Simulation summary

compound; space group; system; theory; result
HfSc₅N₅; No. 12; (20-1) facet; r²SCAN; surface energy σ 1.48 J m⁻²
Ti₂Ca₂BaO₇; No. 139; -; r2SCAN+rVV10; proportion of the equilibrium crystal habit covered by {001} faces 28.8 %